First-principles data

According to PBEsol+D3(BJ), a (010)-oriented surface of Ga<sub>2</sub>PSb in Cm (d<sub>slab</sub> = 10.2 Å) has a calculated band gap of 0.78 eV.

At the DFT-HSE06 level, a (100)-oriented surface of V<sub>4</sub>NiGa in Cmmm (d<sub>slab</sub> = 7.8 Å) shows a calculated band gap of 0.00 eV.

According to DFT-r2SCAN, MgSc<sub>3</sub>Ni<sub>2</sub> in P4/mmm has a calculated band gap of 0.00 eV.

At the rev-vdW-DF2 level, a sheet of WMoTe<sub>4</sub> in Cmm2 (1-layer) shows a calculated band gap of 1.08 eV.

According to DFT-HSE06, Ag<sub>2</sub>Ga<sub>2</sub>SSe<sub>3</sub> in C2 has a calculated band gap of 1.62 eV.

According to DFT-HSE06, a (10-10)-oriented surface of InTeS<sub>2</sub> in R-3m (d<sub>slab</sub> = 5.4 Å) has a calculated band gap of 0.00 eV.

At the HSE03 level, Ni5Si in Pmmn shows a calculated band gap of 0.00 eV.

At the r2SCAN+SOC level, the β2-ThNa2F6(10-10) surface (slab thickness = 15.6 Å) shows a calculated band gap of 7.18 eV.

At the DFT-HSE06 level, ZrTi<sub>3</sub>Pd<sub>4</sub>In<sub>2</sub>Sb<sub>2</sub> in C2 shows a calculated band gap of 0.70 eV.

At the HSE03+SOC level, CuBSTe in I2<sub>1</sub>2<sub>1</sub>2<sub>1</sub> shows a calculated band gap of 1.48 eV.

According to r2SCAN+SOC, Pd<sub>5</sub>In<sub>2</sub>Ge in Pbam has a calculated band gap of 0.00 eV.

According to DFT (LDA), Ti<sub>3</sub>MoRh<sub>2</sub> in P4/mmm has a calculated band gap of 0.00 eV.